First-principles data

Compound & Symmetry & System & Theory & Remark & Lattice thermal conductivity at 300 K (perpendicular to c) [W/(m K)] & Lattice thermal conductivity at 300 K (along c) [W/(m K)] \\
\hline
wurtzite InN & P6$_{3}$mc, No. 186 & vacancy on N's site, net charge +1 per defect, number density 1 x 10^20/cm^3, scattering by free charge carriers excluded & PBEsol (partly with r2SCAN force constants) + T-matrix and Boltzmann transport & the same calculation in r2SCAN missed its lab check on dopants that give free carriers; the defect's scattering is probably a little low; the host's gap nearly or wholly closes in this functional; a lower structure may have been missed; this charge state may not be the stable one & 37.7 & 40.0 \\